| compound | case | functional | remark | result |
|---|---|---|---|---|
| amorphous SiO2 with 4.1 F per nm² | Cl atom (in Cl3MoO; bonded to Mo; one of 3 alike) of reacted MoOCl4 (split into Cl3MoO (on O) and Cl (on Si)), coverage 0.69 per nm² | r2SCAN on r2SCAN+rVV10 geometries | one small patch, and a learned potential made the glass; the surface is metastable, as it has a lower form; other products may be lower | ground-state q_Bader(Cl) -0.43 e; Bader charge of Cl with the core hole (hole charge included) 0.13 e; gain in QTAIM electron population of the adsorbate due to the core hole (exaggerates the charge transfer) 0.16; initial-state Cl 2p3/2 CLS range over like atoms (max − min) 0.09 eV |
| hydroxylated monoclinic HfO2(-111), with 2.3 terminal OH and 2.3 bridging OH per nm² | Cl atom (bonded to Mo, and to Hf of the surface; Cl-Mo 2.46 Å, Cl-surface Hf 2.72 Å) of intact adsorbed MoOCl4, coverage 0.76 per nm² | r2SCAN on r2SCAN+rVV10 geometries | partly dissociated, with a bond stretched by over 18%; a bond of the surface opens | ground-state q_Bader(Cl) -0.57 e; Bader charge of Cl with the core hole (hole charge included) 0.04 e; gain in QTAIM electron population of the adsorbate due to the core hole (exaggerates the charge transfer) 0.20 |